Calculated properties

Calculations on argutite (GeO$_{2}$) (RTA, 300 K) with HSE06 (partly with r2SCAN force constants) + Boltzmann transport (3- and 4-phonon and isotope scattering) yield a frequency at which the cumulative κ$_{L}$ reaches 10% of its total of 1.1 THz, a frequency at which the cumulative κ$_{L}$ reaches 50% of its total of 4.1 THz and a frequency at which the cumulative κ$_{L}$ reaches 90% of its total of 9.9 THz. With PBEsol (partly with r2SCAN force constants) + T-matrix and Boltzmann transport, we obtain for a Fe atom occupying a Si lattice site in 4H-SiC (4H, Si(h) site, q = -1, 5 unpaired e⁻, no phonon–carrier scattering, defect density 1e20 cm⁻³, RTA at 300 K) (remark: the same calculation in r2SCAN missed its lab check on dopants that give free carriers; the defect's scattering is probably a little low; leaves out scattering by the defect's spin or reorientation) a frequency at which the cumulative κ$_{L}$ reaches 50% of its total of 3.1 THz and a phonon mean free path (MFP) at which cumulative κ reaches 50% of the total of 1300 nm. With PBEsol (partly with r2SCAN force constants) + Boltzmann transport (3- and 4-phonon and isotope scattering), we obtain for AlN (RTA, 300 K) a frequency at which the cumulative κ$_{L}$ reaches 10% of its total of 1.6 THz, a frequency at which the cumulative κ$_{L}$ reaches 50% of its total of 5.2 THz and a frequency at which the cumulative κ$_{L}$ reaches 90% of its total of 10 THz. Calculations on a Sn atom occupying a Zn lattice site in ZnO (charge state +2, free-carrier scattering neglected, defect concentration 1 × 10²⁰ cm⁻³, T = 300 K, RTA) with r2SCAN + T-matrix and Boltzmann transport (remark: this method missed its lab check on dopants that give free carriers; the defect's scattering is probably a little low; the change in the bonds probably reaches beyond the atoms calculated) yield a frequency at which the cumulative κ$_{L}$ reaches 50% of its total of 1.9 THz and a phonon mean free path (MFP) at which cumulative κ reaches 50% of the total of 92 nm. With PBEsol (partly with r2SCAN force constants) + T-matrix and Boltzmann transport, we obtain for an Y atom occupying an In lattice site in InP (neutral defects, 1 × 10²⁰ cm⁻³, 300 K, RTA) (remark: the same calculation in r2SCAN missed its lab check) a frequency at which the cumulative κ$_{L}$ reaches 50% of its total of 1.2 THz and a phonon mean free path (MFP) at which cumulative κ reaches 50% of the total of 190 nm. With HSE06 (partly with r2SCAN force constants) + T-matrix and Boltzmann transport, we obtain for interstitial Co in C in Fd-3m (charge -1, no free-carrier scattering, 1e20 defects/cm³, 300 K, relaxation-time approximation) (remark: the same calculation in r2SCAN missed its lab check on dopants that give free carriers; from a small supercell, whose images affect the defect strongly) a frequency at which the cumulative κ$_{L}$ reaches 50% of its total of 3.8 THz and a phonon mean free path (MFP) at which cumulative κ reaches 50% of the total of 1100 nm. With r2SCAN + T-matrix and Boltzmann transport, we obtain for Re on a lattice site in Ge (charge state -1, free-carrier scattering neglected, defect concentration 1 × 10²⁰ cm⁻³, T = 300 K, RTA) (remark: this method missed its lab check on dopants that give free carriers) a frequency at which the cumulative κ$_{L}$ reaches 50% of its total of 1.1 THz and a phonon mean free path (MFP) at which cumulative κ reaches 50% of the total of 550 nm. Calculations on a Li interstitial in Si (charge state +1, free-carrier scattering neglected, defect concentration 1 × 10²⁰ cm⁻³, T = 300 K, RTA) with PBEsol (partly with r2SCAN force constants) + T-matrix and Boltzmann transport (remark: the same calculation in r2SCAN missed its lab check on dopants that give free carriers) yield a frequency at which the cumulative κ$_{L}$ reaches 50% of its total of 2.1 THz and a phonon mean free path (MFP) at which cumulative κ reaches 50% of the total of 880 nm. Calculations on a Zr atom occupying a Zn lattice site in ZnInGaO$_{4}$ in R3m, rhombohedral (ordered host, 1×10²⁰ defects per cm³ in charge state +2, at 300 K, within the RTA, excluding free-carrier scattering) with HSE06 (partly with r2SCAN force constants) + T-matrix and Boltzmann transport (remark: the same calculation in r2SCAN missed its lab check on dopants that give free carriers; the defect's scattering is probably a little low; the real, disordered material conducts heat much less well) yield a frequency at which the cumulative κ$_{L}$ reaches 50% of its total of 1.7 THz and a phonon mean free path (MFP) at which cumulative κ reaches 50% of the total of 220 nm. With r2SCAN + T-matrix and Boltzmann transport, we obtain for a Ta atom occupying a Ga lattice site in GaN (charge state +2, free-carrier scattering neglected, defect concentration 1 × 10²⁰ cm⁻³, T = 300 K, RTA) (remark: this method missed its lab check on dopants that give free carriers; the defect's scattering is probably a little low) a frequency at which the cumulative κ$_{L}$ reaches 50% of its total of 2.0 THz and a phonon mean free path (MFP) at which cumulative κ reaches 50% of the total of 660 nm. Calculations on P on Al's site in alpha-Al2O3 in R-3c (neutral, 1e20 defects/cm³, 300 K, relaxation-time approximation) with HSE06 (partly with r2SCAN force constants) + T-matrix and Boltzmann transport (remark: the same calculation in r2SCAN missed its lab check) yield a frequency at which the cumulative κ$_{L}$ reaches 50% of its total of 4.1 THz and a phonon mean free path (MFP) at which cumulative κ reaches 50% of the total of 58 nm. Calculations on a Hf atom occupying a B lattice site in zinc-blende BP in F-43m, cubic (RTA at 300 K, 1×10²⁰ cm⁻³ defects in the +1 charge state, Hf displaced from the lattice site on relaxation, without phonon–carrier scattering) with HSE06 (partly with r2SCAN force constants) + T-matrix and Boltzmann transport (remark: the same calculation in r2SCAN missed its lab check on dopants that give free carriers; from a small supercell, whose images affect the defect strongly) yield a frequency at which the cumulative κ$_{L}$ reaches 50% of its total of 5.8 THz and a phonon mean free path (MFP) at which cumulative κ reaches 50% of the total of 64 nm. With r2SCAN + T-matrix and Boltzmann transport, we obtain for a C atom occupying a Ga lattice site in GaP (charge state +1, free-carrier scattering neglected, defect concentration 1 × 10²⁰ cm⁻³, T = 300 K, RTA) (remark: this method missed its lab check on dopants that give free carriers; the defect's scattering is probably a little low) a frequency at which the cumulative κ$_{L}$ reaches 50% of its total of 1.8 THz and a phonon mean free path (MFP) at which cumulative κ reaches 50% of the total of 650 nm. Calculations on a C atom occupying a B lattice site in cubic BAs (RTA solution at 300 K, charge-neutral centers with 1 unpaired electron, N$_{def}$ = 1×10^20 cm^-3) with r2SCAN + T-matrix and Boltzmann transport (remark: this method missed its lab check; leaves out scattering by the defect's spin or reorientation; rough, as its electronic state depends on the k-points; sensitive to a small gap between the defect's levels) yield a frequency at which the cumulative κ$_{L}$ reaches 50% of its total of 3.9 THz and a phonon mean free path (MFP) at which cumulative κ reaches 50% of the total of 220 nm. Calculations on P on In's site in zinc-blende InAs in F-43m (charge +2, no free-carrier scattering, 1e20 defects/cm³, 300 K, relaxation-time approximation) with HSE06 (partly with r2SCAN force constants) + T-matrix and Boltzmann transport (remark: the same calculation in r2SCAN missed its lab check on dopants that give free carriers; the defect's scattering is probably a little low) yield a frequency at which the cumulative κ$_{L}$ reaches 50% of its total of 0.98 THz and a phonon mean free path (MFP) at which cumulative κ reaches 50% of the total of 500 nm. Calculations on H on O's site in monoclinic ZrO2 in P21/c (threefold O site, charge +1, no free-carrier scattering, 1e20 defects/cm³, 300 K, relaxation-time approximation) with HSE06 (partly with r2SCAN force constants) + T-matrix and Boltzmann transport (remark: the same calculation in r2SCAN missed its lab check on dopants that give free carriers; the defect's scattering is probably a little low; the host's anharmonic force constants fit less well than usual) yield a frequency at which the cumulative κ$_{L}$ reaches 50% of its total of 2.8 THz and a phonon mean free path (MFP) at which cumulative κ reaches 50% of the total of 31 nm. With PBEsol (partly with r2SCAN force constants) + T-matrix and Boltzmann transport, we obtain for a Nb atom occupying a Ge lattice site in zinc-blende GeSi (ordered structure, charge state -1, 2 unpaired electrons, phonon-carrier scattering neglected, defect concentration 1×10²⁰ cm⁻³, T = 300 K, RTA) (remark: the same calculation in r2SCAN missed its lab check on dopants that give free carriers; leaves out scattering by the defect's spin or reorientation; from a small supercell, whose images affect the defect strongly; the real, disordered material conducts heat much less well) a frequency at which the cumulative κ$_{L}$ reaches 50% of its total of 1.3 THz and a phonon mean free path (MFP) at which cumulative κ reaches 50% of the total of 850 nm. Calculations on an Al atom occupying an In lattice site in cubic In$_{2}$O$_{3}$ (In position of site symmetry S$_{6}$, defect charge +2, defect density 1E20/cm³, 300 K, BTE-RTA, electron-phonon scattering not included) with HSE06 (partly with r2SCAN force constants) + T-matrix and Boltzmann transport (remark: the same calculation in r2SCAN missed its lab check on dopants that give free carriers; the defect's scattering is probably a little low; rough, as an atom is too loosely held to be harmonic) yield a frequency at which the cumulative κ$_{L}$ reaches 50% of its total of 1.7 THz and a phonon mean free path (MFP) at which cumulative κ reaches 50% of the total of 56 nm. Calculations on a P interstitial in MgO (charge state +3, free-carrier scattering neglected, defect concentration 1 × 10²⁰ cm⁻³, T = 300 K, RTA) with r2SCAN + T-matrix and Boltzmann transport (remark: this method missed its lab check on dopants that give free carriers; the defect's scattering is probably a little low) yield a frequency at which the cumulative κ$_{L}$ reaches 50% of its total of 4.8 THz and a phonon mean free path (MFP) at which cumulative κ reaches 50% of the total of 22 nm. Calculations on Si on Ga's site in α-Ga2O3 in R-3c (charge +1, no free-carrier scattering, 1e20 defects/cm³, 300 K, relaxation-time approximation) with HSE06 (partly with r2SCAN force constants) + T-matrix and Boltzmann transport (remark: the same calculation in r2SCAN missed its lab check on dopants that give free carriers; the defect's scattering is probably a little low) yield a frequency at which the cumulative κ$_{L}$ reaches 50% of its total of 2.5 THz and a phonon mean free path (MFP) at which cumulative κ reaches 50% of the total of 59 nm. Calculations on a Zn atom occupying a Si lattice site in beta-Si$_{3}$N$_{4}$ in P6$_{3}$/m, hexagonal (charge state -2, free-carrier scattering neglected, defect concentration 1 × 10²⁰ cm⁻³, T = 300 K, RTA) with r2SCAN + T-matrix and Boltzmann transport (remark: this method missed its lab check on dopants that give free carriers; the defect's scattering is probably a little low; may not be converged in the phonon mesh; this method makes the pure crystal's conductivity far too high) yield a frequency at which the cumulative κ$_{L}$ reaches 50% of its total of 2.6 THz and a phonon mean free path (MFP) at which cumulative κ reaches 50% of the total of 560 nm. Calculations on an Ag atom occupying a Ga lattice site in GaAs (charge state -2, free-carrier scattering neglected, defect concentration 1 × 10²⁰ cm⁻³, T = 300 K, RTA) with r2SCAN + T-matrix and Boltzmann transport (remark: this method missed its lab check on dopants that give free carriers; the defect's scattering is probably a little low) yield a frequency at which the cumulative κ$_{L}$ reaches 50% of its total of 1.7 THz and a phonon mean free path (MFP) at which cumulative κ reaches 50% of the total of 120 nm. Calculations on AlSb (RTA, 300 K) with PBEsol (partly with r2SCAN force constants) + Boltzmann transport (3- and 4-phonon and isotope scattering) yield a frequency at which the cumulative κ$_{L}$ reaches 10% of its total of 0.45 THz, a frequency at which the cumulative κ$_{L}$ reaches 50% of its total of 1.3 THz and a frequency at which the cumulative κ$_{L}$ reaches 90% of its total of 2.8 THz. With HSE06 (partly with r2SCAN force constants) + T-matrix and Boltzmann transport, we obtain for a Na atom occupying a Hf lattice site in monoclinic HfO$_{2}$ (charge state -3, free-carrier scattering neglected, defect concentration 1 × 10²⁰ cm⁻³, T = 300 K, RTA) (remark: the same calculation in r2SCAN missed its lab check on dopants that give free carriers; the defect's scattering is probably a little low; the host's anharmonic force constants fit less well than usual) a frequency at which the cumulative κ$_{L}$ reaches 50% of its total of 2.1 THz and a phonon mean free path (MFP) at which cumulative κ reaches 50% of the total of 38 nm. With HSE06 (partly with r2SCAN force constants) + T-matrix and Boltzmann transport, we obtain for an Al atom occupying a Sn lattice site in rutile SnO$_{2}$ in P4$_{2}$/mnm, tetragonal (charge state -1, free-carrier scattering neglected, defect concentration 1 × 10²⁰ cm⁻³, T = 300 K, RTA) (remark: the same calculation in r2SCAN missed its lab check on dopants that give free carriers; the defect's scattering is probably a little low) a frequency at which the cumulative κ$_{L}$ reaches 50% of its total of 2.7 THz and a phonon mean free path (MFP) at which cumulative κ reaches 50% of the total of 85 nm. Calculations on an O interstitial in zinc-blende BN (charge state +1, 1 unpaired electron, free-carrier scattering neglected, defect concentration 1 × 10²⁰ cm⁻³, T = 300 K, RTA) with PBEsol (partly with r2SCAN force constants) + T-matrix and Boltzmann transport (remark: the same calculation in r2SCAN missed its lab check on dopants that give free carriers; the defect's scattering is probably a little low; leaves out scattering by the defect's spin or reorientation; from a small supercell, whose images affect the defect strongly) yield a frequency at which the cumulative κ$_{L}$ reaches 50% of its total of 6.7 THz and a phonon mean free path (MFP) at which cumulative κ reaches 50% of the total of 450 nm. Calculations on a La atom occupying an Al lattice site in AlAs (neutral defects, 1 × 10²⁰ cm⁻³, 300 K, RTA) with HSE06 (partly with r2SCAN force constants) + T-matrix and Boltzmann transport (remark: the same calculation in r2SCAN missed its lab check; from a small supercell, whose images affect the defect strongly) yield a frequency at which the cumulative κ$_{L}$ reaches 50% of its total of 2.9 THz and a phonon mean free path (MFP) at which cumulative κ reaches 50% of the total of 62 nm.